First-principles data

Ba₂Pd₄SnSb₃ (barium palladium tin antimonide) (space group P-4m2) was studied in r²SCAN, where its wavelength (dip in reflectance) equals 480 nm and its reflectance (dip in reflectance) equals 21 %.
Within r²SCAN, intermetallic LaNi₂Al₉ (space group I4₁/amd) is found to have a states at the Fermi level of 0.41 per eV per atom.
Within r²SCAN, Sr₂PdAu₃As₄ (strontium palladium gold arsenide) (space group P-4m2) is found to have a permittivity at 633 nm (ε1) of -1.3 and a permittivity at 633 nm (ε2) of 9.1.
Within r²SCAN+U, Ag₃UI₂F₆ (space group C2/m) is found to have an electrons per atom (filled shells, I 5p) of 5.3, a band centre from the valence band top (filled shells, I 5p) of -1.96 eV, an electrons per atom (filled shells, F 2p) of 5.4 and a band centre from the valence band top (filled shells, F 2p) of -4.57 eV.